Calculated properties

According to HSE06-D3(BJ)//r2SCAN+rVV10, the etch step (*Ge)SiF3 + F2(g) → *GeF + SiF4(g) (F2 breaking the last Si-Ge back bond; once the site has reacted with 2 F2; Ge in place of three of the site's Si neighbours) on Si(100)-(2×1), with one F on each dimer atom (1.18 nm² cell) (remark: not checked against measurements) has an adsorption energy before reaction (negative if bound) of -0.04 eV and a reaction energy (from the separated reactants to the separated products) of -6.67 eV.

According to r2SCAN+rVV10, the reaction H* + H* → H2(g) (recombinative desorption) at neighbouring atoms of two dimers in one row (Si-H and Si-H) on otherwise clean Si0.75Ge0.25(001)-2×1, strained to the lattice of Si (−1.0%) (2.36 nm² cell) (remark: one random arrangement of the alloy) has a zero-point correction to the activation barrier of -0.10 eV and a zero-point correction to the reaction energy (to the separated products) of -0.16 eV.

At the vdW-DF2 level, N adatom on clean Cu(111) (adsorbate surface density 1.14 × 10¹⁸ m⁻²) (remark: the same calculation in r2SCAN+rVV10 missed its lab check) shows an adsorption energy (negative if bound) of -3.54 eV and an adsorption energy (against half a free N2 molecule) of 1.58 eV.

According to r2SCAN + Boltzmann transport with a constant relaxation time, shandite-type Pb2Rh3Se2 (crystal structure from r2SCAN) (remark: this method missed its lab check on Hall coefficients for a constant mean free path; the mean Hall coefficient's sign depends on the scattering that is assumed) has an ordinary weak-field Hall coefficient at 295 K (negative if electron-like) (field along a) of 2.88 ×10⁻¹⁰ m³/C, an ordinary weak-field Hall coefficient at 295 K (negative if electron-like) (field along c) of 4.74 ×10⁻¹⁰ m³/C and an ordinary weak-field Hall coefficient at 295 K (negative if electron-like) (averaged over directions) of 3.50 ×10⁻¹⁰ m³/C.

According to r2SCAN on r2SCAN+rVV10 geometries, a surface Hf atom (bonded to 6 O, and to 2 O of the adsorbate; 3.1 Å below the adsorbate-free surface's top heavy atom) beside reacted tBuCOOH (split into C5H9O2 (on Hf) and H (on O)) on amorphous HfO2 with 6.7 OH per nm² (coverage 0.84 per nm²) (remark: one small patch, and a learned potential made the glass; other products may be lower) has a Bader charge of Hf (ground state) of 2.67 e and a Bader charge of Hf (with the core hole, counting its charge) of 2.81 e.

At the transition-state theory on ωB97M-V//r2SCAN+rVV10 level, tetrakis(ethylmethylamido)hafnium adsorbed on a full inhibitor layer of acetylacetone (enol) (bound by Hacac + NH2* → C5H7O2* + NH3; 3.4 per nm²) on a-Si3N4 with an areal density of 4.3 per nm² for NH2 and 4.3 per nm² for NH (slab cell with a surface area of 1.16 nm²) (remark: not checked against measurements; one patch of a glass that a learned potential made; the slab has a lower form; with estimated vibrations) shows a log10 of the rate constant of molecular desorption in s⁻¹ (150 °C) of 10.9 and a log10 of the rate constant of molecular desorption in s⁻¹ (250 °C) of 13.0.

According to rev-vdW-DF2, an ordered monolayer of the phosphonic acid C18H39O3P (R-PO(OH)2 → RPO3H* + H*, R = octadecyl, H* on a surface anion) on pristine (101) face of TiO2 in the anatase structure (molecular coverage 5.17 nm⁻², 2 per periodic cell) (remark: this kind of calculation missed its lab check; such changes were mostly too negative; protons moved, so the layer isn't quite the equation's product) has a change in work function on coating (the step in the vacuum level, with no band bending) of -1.45 eV.

At the DFT-HSE06 level, Br-for-S substitution in a freestanding 2H-phase MoS2 monolayer (remark: such values missed their lab check) shows a transition level above valence band (+1/0) of 1.36 eV, a transition level below conduction band (+1/0) of 0.86 eV, a transition level relative to the vacuum level (+1/0) of -5.01 eV, a transition level above valence band (0/-1) of 2.29 eV, a transition level below conduction band (0/-1) of -0.06 eV and a transition level relative to the vacuum level (0/-1) of -4.09 eV.